Computed values

| formula | case | method | remark | lowest principal static k-value | second-largest eigenvalue of the total (electronic + ionic) dielectric tensor | maximum principal static relative permittivity |
|---|---|---|---|---|---|---|
| perovskite SrTiO3:Sc,Nb (1 Sc_Ti + 1 Nb_Ti per 8 f.u.) | lowest-energy configuration found, zero stress, space group P1, pseudocubic axes a ≤ b ≤ c, single-domain response at 0 K and constant strain | r2SCAN+rVV10 with PBEsol's Born charges and ε∞ | this method missed its lab check; a very soft mode makes the permittivity uncertain along one axis; functionals disagree over twofold along one direction; functionals give different space groups; the cell is polar, so this may be a frozen ferroelectric's response; omits the quantum motion that keeps real SrTiO3 non-polar | 76.0 | 206 | 278 |
| anatase TiO2 with 1 Ca for Ti and 2 Ta for Ti in 8 formula units | lowest arrangement found, stress-free, space group P1, the ideal anatase cell's axes a ≤ b, single domain at 0 K and fixed strain | r2SCAN+rVV10 with PBEsol's Born charges and ε∞ | this method missed its lab check; the cell is polar, so this may be a frozen ferroelectric's response | 20.2 | 37.4 | 53.5 |
| perovskite BaTiO3 with 4 Ti replaced by Zr in a supercell of 8 formula units | one quasi-random cell, stress-free, space group Cc, pseudocubic axes a ≤ b ≤ c, single domain at 0 K and fixed strain | LDA | the same calculation in r2SCAN+rVV10 missed its lab check; the cell is polar, so this may be a frozen ferroelectric's response | 68.7 | 82.1 | 89.1 |
| anatase-structured TiO2 | film orientation: (112), biaxial strain: +1%, space group: C2/c, axes: ideal anatase cell with a ≤ b, single domain, fixed strain, 0 K | LDA | the same calculation in r2SCAN+rVV10 missed its lab check | 27.9 | 53.6 | 57.3 |
| superlattice of alternating (001) layers of rock-salt MgO and BeO | 2 and 1 cation planes in turn, stress-free, space group Cc, pseudocubic axes a ≤ b, single domain at 0 K and fixed strain | PBEsol | not checked against measurements; the rock-salt cell is probably only metastable; functionals give different forms of the rock-salt cell; functionals disagree over twofold along one direction; functionals give different space groups; r2SCAN+rVV10 misses the rise in permittivity seen in real (Be,Mg)O films | 8.86 | 9.02 | 10.8 |
| perovskite-structured SrTiO3 | (110) film at +1% biaxial strain, space group Cc, pseudocubic axes a ≤ b, single domain at 0 K and fixed strain | r2SCAN+rVV10 with PBEsol's Born charges and ε∞ | this method missed its lab check; a very soft mode makes the permittivity uncertain normal to the film; the cell is polar, so this may be a frozen ferroelectric's response; its symmetry isn't settled; omits the quantum motion that keeps real SrTiO3 non-polar | 83.7 | 550 | 1340 |
| superlattice of alternating rutile TiO2 and SiO2 layers in the (100) orientation | 5 cation layers alternating with 1, unstressed P2/m phase, parent rutile axes, single-domain state at 0 K, strain held fixed | LDA | the same calculation in r2SCAN+rVV10 missed its lab check; undoped rutile TiO2 comes out much too soft | 46.4 | 75.7 | 168 |
| Sc-substituted rutile TiO2 (8-f.u. supercell, 2 Sc_Ti, 1 oxygen vacancy) | lowest-energy configuration found, (001) film under 0% biaxial strain, space group Imm2, ideal rutile axes with a ≤ b, single domain, 0 K, constant strain | LDA | the same calculation in r2SCAN+rVV10 missed its lab check; undoped rutile TiO2 comes out much too soft | 20.9 | 39.0 | 53.0 |
| rutile TiO2 supercell (8 formula units) with 2 Sc substituting for Ti and 2 F for O | energetically most favorable arrangement found, no external stress, P1 space group, axes of the rutile parent cell with a ≤ b, single-domain fixed-cell response at 0 K | r2SCAN+rVV10 with PBEsol's Born charges and ε∞ | this method missed its lab check; the cell is polar, so this may be a frozen ferroelectric's response; undoped rutile TiO2 comes out much too soft | 43.2 | 71.4 | 75.9 |
| lutetium-doped TiO2 anatase (2 Lu in place of titanium and 1 vacant oxygen site in 16 formula units) | lowest arrangement found, stress-free, space group Pm, the ideal anatase cell's axes a ≤ b, single domain at 0 K and fixed strain | LDA | the same calculation in r2SCAN+rVV10 missed its lab check; functionals disagree on whether it's polar; the cell is polar, so this may be a frozen ferroelectric's response | 21.9 | 75.4 | 96.1 |
| (001)-oriented SrTiO3/BaZrO3 perovskite superlattice | 1 and 1 cation planes in turn, stress-free, space group Pc, pseudocubic axes a ≤ b, single domain at 0 K and fixed strain | PBEsol | the same calculation in r2SCAN+rVV10 missed its lab check; the cell is polar, so this may be a frozen ferroelectric's response; omits the quantum motion that keeps real SrTiO3 non-polar | 33.1 | 46.4 | 53.6 |
| rutile TiO2 supercell (8 formula units) with 1 In substituting for Ti and 1 F for O | most stable configuration found, fully relaxed cell, monoclinic Cm, parent rutile axes with a ≤ b, monodomain, constant strain, T = 0 K | r2SCAN+rVV10 with PBEsol's Born charges and ε∞ | this method missed its lab check; undoped rutile TiO2 comes out much too soft | 65.5 | 142 | 149 |